Simulation summary

Sb incorporated on the S sublattice (Sb<sub>S</sub>) (site 2 of 3) in ordered GaTe<sub>0.625</sub>S<sub>0.375</sub> (space group P3m1, No. 156) (1 out of 9) was studied in PET-OMat-S+D3(BJ) (machine-learned potential), where its substitution energy E<sub>sub</sub> equals 1.4 eV.
Ru incorporated on the Sn sublattice (Ru<sub>Sn</sub>) in fluorite-type PtSn<sub>2</sub> (space group Fm-3m, No. 225) (1 out of 16) was studied in PET-OMat-S (machine-learned potential), where its substitution energy E<sub>sub</sub> equals 1.7 eV.
Ag incorporated on the Ti sublattice (Ag<sub>Ti</sub>) in Ti<sub>2</sub>MoSb (space group P4/mmm, No. 123) (1 out of 16) was studied in r²SCAN, where its substitution energy E<sub>sub</sub> equals 2.1 eV.
Sb substituting for As (next to 3 Hf and 3 Mn) in MnHfAs2 (space group P-3m1) (1 in 16) was studied in PET-OMat-S (machine-learned potential), where its substitution energy E<sub>sub</sub> equals 0.8 eV.
Within LDA, Mg incorporated on the In sublattice (Mg<sub>In</sub>) (next to 2 As and 2 P) in ordered InP<sub>0.4</sub>As<sub>0.4</sub>Sb<sub>0.2</sub> (space group Cm, No. 8) (1 out of 15) (remark: doubtful: it includes the strain energy of another functional's geometry) is found to have a substitution energy E<sub>sub</sub> of -0.2 eV.
Within vdW-DF2, P substituting for Se (site 1 of 2) in Ag2Ga2Se3Te (space group C2) (1 in 12) is found to have a substitution energy E<sub>sub</sub> of 1.2 eV.
Co incorporated on the Ag sublattice (Co<sub>Ag</sub>) in Ag<sub>2</sub>IrF<sub>6</sub> (space group P-31m, No. 162) (1 out of 6) was studied in r²SCAN, where its substitution energy E<sub>sub</sub> equals -1.6 eV.
Within r²SCAN, Pb incorporated on the In sublattice (Pb<sub>In</sub>) (site 7 of 7) in In<sub>7</sub>P<sub>2</sub>As<sub>4</sub>Sb (space group Cm, No. 8) (1 out of 21) (remark: doubtful) is found to have a substitution energy E<sub>sub</sub> of 1.3 eV.
Pb incorporated on the In sublattice (Pb<sub>In</sub>) (next to 3 As and 1 Sb) in ordered In<sub>0.75</sub>Ga<sub>0.25</sub>As<sub>0.25</sub>Sb<sub>0.75</sub> (space group R3m, No. 160) (1 out of 12) was studied in r2SCAN+SOC, where its substitution energy E<sub>sub</sub> equals 1.1 eV.
Within r²SCAN, W incorporated on the Pd sublattice (W<sub>Pd</sub>) in NiAs-type palladium monotelluride (1 out of 16) is found to have a substitution energy E<sub>sub</sub> of 2.3 eV.
Within HSE, Ge incorporated on the Cd sublattice (Ge<sub>Cd</sub>) in stannite Cu<sub>2</sub>CdSiTe<sub>4</sub> (space group I-42m, No. 121) (1 out of 4) is found to have a substitution energy E<sub>sub</sub> of 1.8 eV.
W incorporated on the vanadium sublattice (W<sub>V</sub>) in Ta<sub>2</sub>VMoC<sub>2</sub> (space group P3m1, No. 156) (1 out of 4) was studied in r²SCAN, where its substitution energy E<sub>sub</sub> equals 0.6 eV.
As incorporated on the S sublattice (As<sub>S</sub>) (site 1 of 2) in ordered ZnS<sub>0.5</sub>Te<sub>0.5</sub> (space group R3m, No. 160) (1 out of 8) was studied in r²SCAN, where its substitution energy E<sub>sub</sub> equals 1.8 eV.
Within GGA-PBEsol, Bi incorporated on the Cd sublattice (Bi<sub>Cd</sub>) (site 5 of 7) in Cd<sub>7</sub>Se<sub>6</sub>Te (space group R3m, No. 160) (1 out of 21) (remark: doubtful: it includes the strain energy of another functional's geometry) is found to have a substitution energy E<sub>sub</sub> of 1.7 eV.
Within MACE-MPA-0 (machine-learned potential), Cl incorporated on the S sublattice (Cl<sub>S</sub>) (site 1 of 4) in CsCrP<sub>2</sub>S<sub>7</sub> (space group C2, No. 5) (1 out of 28) is found to have a substitution energy E<sub>sub</sub> of 0.0 eV.
Within HSE, W incorporated on the Zr sublattice (W<sub>Zr</sub>) in ScZrGa<sub>4</sub> (space group F-43m, No. 216) (1 out of 4) is found to have a substitution energy E<sub>sub</sub> of 2.8 eV.
Within r²SCAN, Bi incorporated on the Nb sublattice (Bi<sub>Nb</sub>) in NbPt<sub>2</sub> (space group Immm, No. 71) (1 out of 9) is found to have a substitution energy E<sub>sub</sub> of 3.4 eV.
Cu substituting for Pt (site 1 of 3) in Sr2Pt4Zn3Ga (space group C222) (1 in 12) was studied in HSE, where its substitution energy E<sub>sub</sub> equals 1.5 eV.
Sc incorporated on the Cu sublattice (Sc<sub>Cu</sub>) in delafossite copper aluminum oxide (space group R-3m, No. 166) (1 out of 16) was studied in MACE-MPA-0 (machine-learned potential), where its substitution energy E<sub>sub</sub> equals -2.3 eV.
Mg incorporated on the Cu sublattice (Mg<sub>Cu</sub>) in CuHg<sub>2</sub>GaTe<sub>4</sub> (space group I-4, No. 82) (1 out of 5) was studied in r²SCAN (remark: doubtful), where its substitution energy E<sub>sub</sub> equals -1.1 eV.
P substituting for C in Si3C (space group P-6m2) (1 in 8) was studied in LDA, where its substitution energy E<sub>sub</sub> equals -1.8 eV.
Sb incorporated on the Bi sublattice (Sb<sub>Bi</sub>) (site 1 of 2) in La<sub>8</sub>SnBi<sub>4</sub>Te<sub>3</sub> (space group R-3m, No. 166) (1 out of 8) was studied in GGA-PBEsol, where its substitution energy E<sub>sub</sub> equals -0.4 eV.
Within WC, Lu incorporated on the La sublattice (Lu<sub>La</sub>) (15-fold site) in La<sub>3</sub>Cu (space group Pnma, No. 62) (1 out of 24) (remark: doubtful: it includes the strain energy of another functional's geometry) is found to have a substitution energy E<sub>sub</sub> of 0.0 eV.
Fe incorporated on the Ru sublattice (Fe<sub>Ru</sub>) (site 2 of 2) in Mg<sub>3</sub>RuO<sub>6</sub> (space group R-3, No. 148) (1 out of 4) was studied in r2SCAN+rVV10 (remark: doubtful: it includes the strain energy of another functional's geometry), where its substitution energy E<sub>sub</sub> equals 0.0 eV.
Zn incorporated on the In sublattice (Zn<sub>In</sub>) in antiperovskite Ni<sub>3</sub>InN (1 out of 8) was studied in LDA (remark: doubtful: it includes the strain energy of another functional's geometry), where its substitution energy E<sub>sub</sub> equals -0.2 eV.
Within LDA, I incorporated on the Te sublattice (I<sub>Te</sub>) in PtTe (space group R-3m, No. 166) (1 out of 26) (remark: doubtful: it includes the strain energy of another functional's geometry) is found to have a substitution energy E<sub>sub</sub> of -0.1 eV.
Sn incorporated on the Ge sublattice (Sn<sub>Ge</sub>) (site 2 of 2) in La<sub>5</sub>Ge<sub>2</sub>Te (space group Fmmm, No. 69) (1 out of 8) was studied in r²SCAN, where its substitution energy E<sub>sub</sub> equals 0.3 eV.
Within GGA-PBEsol, Y incorporated on the Lu sublattice (Y<sub>Lu</sub>) in LuPt<sub>2</sub>Si<sub>2</sub> (space group P4/nmm, No. 129) (1 out of 8) is found to have a substitution energy E<sub>sub</sub> of -0.5 eV.
Within r²SCAN, Cu incorporated on the Sn sublattice (Cu<sub>Sn</sub>) in Mg<sub>3</sub>SnSe<sub>4</sub> (space group I-42m, No. 121) (1 out of 5) is found to have a substitution energy E<sub>sub</sub> of -0.2 eV.
Within SevenNet-0 (machine-learned potential), P incorporated on the Te sublattice (P<sub>Te</sub>) (next to 1 Cd and 3 Zn) in ordered Cd<sub>0.5</sub>Zn<sub>0.5</sub>S<sub>0.75</sub>Te<sub>0.25</sub> (space group P3m1, No. 156) (1 out of 6) is found to have a substitution energy E<sub>sub</sub> of 0.7 eV.
Within PET-OMat-S (machine-learned potential), Bi incorporated on the Se sublattice (Bi<sub>Se</sub>) in Cu<sub>2</sub>CdSnS<sub>2</sub>Se<sub>2</sub> (space group Fmm2, No. 42) (1 out of 8) is found to have a substitution energy E<sub>sub</sub> of 1.7 eV.
Zn incorporated on the Ag sublattice (Zn<sub>Ag</sub>) (site 1 of 2) in Ba<sub>2</sub>Ag (space group P31m, No. 157) (1 out of 9) was studied in r2SCAN+SOC (remark: doubtful: it includes the strain energy of another functional's geometry), where its substitution energy E<sub>sub</sub> equals 0.1 eV.